First-principles data

Formula	Case	Theory	Remark	Result
interstitial H near the interface of GeO2 on Ge(111)	1.2 Å into the amorphous GeO2 from interface 1, bonded to 1 O at charge +1, bonded to 1 O at charge -1	DFT-r2SCAN	one site in one model; one charge is only metastable; the H stays a proton, with its electrons on the stack's own atoms; the same calculation in HSE06 missed its lab check	energy of the +1/0 charge transition level above the valence-band maximum of germanium 0.41 eV; energy of the +1/-1 charge transition level above the valence-band maximum of germanium 0.31 eV
an O vacancy near the interface of HfO2 on Ge(001)	0.2 Å into the amorphous HfO2 from interface 2, the lower (001) face of Ge against HfO2, at a site bonded to 2 Ge + 1 Hf	TASK	one site in one model; one charge is only metastable; includes a wider rearrangement of the stack; the carrier is trapped on other atoms nearby; the same calculation in HSE06 missed its lab check	energy of the +1/0 charge transition level above the valence-band maximum of germanium -1.43 eV
near-interface O interstitial in Al₂O₃/Ge(001)	1.5 Å into the Ge from interface 2, the lower (001) face of Ge against Al2O3, bonded to 2 Ge at charge 0, bonded to 1 Al + 2 Ge at charge -2	HISS	one site in one model; one charge is only metastable; not converged with the cell's size; the same calculation in HSE06 missed its lab check	energy of the 0/-1 charge transition level above the valence-band maximum of germanium 1.58 eV; energy of the 0/-2 charge transition level above the valence-band maximum of germanium 1.20 eV
Ge vacancy near the Si(001)/pseudomorphic Ge interface	3.6 Å into the Ge from interface 1, at a site bonded to 4 Ge	DFT-r2SCAN	one site in one model; the same calculation in HSE06 missed its lab check	energy of the -1/-2 charge transition level above the valence-band maximum of germanium 0.07 eV